Calculations on HfVP3O12 (space group R3c, no. 161) with DFT-r2SCAN yield a highest phonon frequency of 1295 cm-1.

With DFT-r2SCAN, we obtain for TaNd3O7 (space group C2221, no. 20) a highest phonon frequency of 843 cm-1, a highest longitudinal phonon frequency at gamma of 843 cm-1, a mean phonon frequency of 313 cm-1, a Debye temperature of the mean phonon frequency of 600 K, a widest phonon gap of 61 cm-1 and a zero point energy of 58.2 meV/atom.

With r2SCAN+U, we obtain for VY3O6 (space group Cmc21, no. 36) a highest phonon frequency of 687 cm-1, a highest longitudinal phonon frequency at gamma of 679 cm-1, a mean phonon frequency of 327 cm-1, a Debye temperature of the mean phonon frequency of 628 K, a widest phonon gap of 0 cm-1 and a zero point energy of 60.9 meV/atom.

With DFT-r2SCAN, we obtain for NaBO2 (space group R-3c, no. 167) a highest phonon frequency of 1589 cm-1, a mean phonon frequency of 527 cm-1, a Debye temperature of the mean phonon frequency of 1011 K, a widest phonon gap of 188 cm-1, a zero point energy of 98.0 meV/atom and an isochoric specific heat at 298 K of 0.977 J/(g K).

With DFT-r2SCAN, we obtain for Ga6FeTb4Ge6 (space group Im-3m, no. 229) a highest phonon frequency of 203 cm-1, a mean phonon frequency of 128 cm-1, a Debye temperature of the mean phonon frequency of 245 K, a widest phonon gap of 0 cm-1, a zero point energy of 23.8 meV/atom and an isochoric specific heat at 298 K of 0.265 J/(g K).

With DFT-r2SCAN, we obtain for AuCsC2 (space group P4/mmm, no. 123) a highest phonon frequency of 2021 cm-1, a mean phonon frequency of 362 cm-1, a Debye temperature of the mean phonon frequency of 693 K, a widest phonon gap of 1334 cm-1, a zero point energy of 67.2 meV/atom and an isochoric specific heat at 298 K of 0.226 J/(g K).

With DFT-r2SCAN, we obtain for BaY2O4 (space group Pnma) a highest phonon frequency of 583 cm-1, a highest longitudinal phonon frequency at gamma of 583 cm-1, a mean phonon frequency of 275 cm-1, a Debye temperature of the mean phonon frequency of 527 K, a widest phonon gap of 23 cm-1 and a zero point energy of 51.1 meV/atom.

Calculations on PtMgBa3O6 (space group R-3c, no. 167) with DFT-r2SCAN yield a highest phonon frequency of 618 cm-1, a highest longitudinal phonon frequency at gamma of 618 cm-1, a mean phonon frequency of 282 cm-1, a Debye temperature of the mean phonon frequency of 542 K, a widest phonon gap of 40 cm-1 and a zero point energy of 52.5 meV/atom.

Calculations on K3TaO8 (space group I-42m, no. 121) with DFT-r2SCAN yield a highest phonon frequency of 901 cm-1, a mean phonon frequency of 320 cm-1, a Debye temperature of the mean phonon frequency of 614 K, a widest phonon gap of 296 cm-1, a zero point energy of 59.5 meV/atom and an isochoric specific heat at 298 K of 0.557 J/(g K).

With DFT-r2SCAN, we obtain for PdGeF6 (space group P-31c, no. 163) a highest phonon frequency of 669 cm-1, a mean phonon frequency of 311 cm-1, a Debye temperature of the mean phonon frequency of 597 K, a widest phonon gap of 61 cm-1, a zero point energy of 57.9 meV/atom and an isochoric specific heat at 298 K of 0.551 J/(g K).

Calculations on Al2BaSb2O7 (space group R32, no. 155) with DFT-r2SCAN yield a highest phonon frequency of 1019 cm-1, a highest longitudinal phonon frequency at gamma of 1019 cm-1, a mean phonon frequency of 375 cm-1, a Debye temperature of the mean phonon frequency of 719 K, a widest phonon gap of 169 cm-1 and a zero point energy of 69.7 meV/atom.

Calculations on PtCu2Y2Ba3O10 (space group C2/m, no. 12) with DFT-r2SCAN yield a highest phonon frequency of 652 cm-1, a highest longitudinal phonon frequency at gamma of 642 cm-1, a mean phonon frequency of 289 cm-1, a Debye temperature of the mean phonon frequency of 554 K, a widest phonon gap of 0 cm-1 and a zero point energy of 53.7 meV/atom.

With DFT-r2SCAN, we obtain for IrSnCa2O6 (space group P21/c, no. 14) a highest phonon frequency of 711 cm-1, a mean phonon frequency of 336 cm-1, a Debye temperature of the mean phonon frequency of 645 K, a widest phonon gap of 39 cm-1, a zero point energy of 62.5 meV/atom and an isochoric specific heat at 298 K of 0.403 J/(g K).

Calculations on ullmannite-type IrBiTe with DFT-r2SCAN yield a highest phonon frequency of 192 cm-1, a highest longitudinal phonon frequency at gamma of 192 cm-1, a mean phonon frequency of 132 cm-1, a Debye temperature of the mean phonon frequency of 254 K, a widest phonon gap of 0 cm-1 and a zero point energy of 24.6 meV/atom.

Calculations on SrRhP2O8 (space group C2/m, no. 12) with DFT-r2SCAN (remark: has imaginary modes; may be too low, without LO-TO splitting) yield a highest phonon frequency of 1169 cm-1.

With DFT-r2SCAN, we obtain for CaIrB2O6 (space group R-3, no. 148) a highest phonon frequency of 1323 cm-1, a highest longitudinal phonon frequency at gamma of 1323 cm-1, a mean phonon frequency of 525 cm-1, a Debye temperature of the mean phonon frequency of 1007 K, a widest phonon gap of 176 cm-1 and a zero point energy of 97.7 meV/atom.